Calculated properties

| Compound | Space group | Method | Volume [Å³ per atom] |
|---|---|---|---|
| Bi2Ge2TeSe4 | P-3m1 | HSE06+D3 | 25.4 |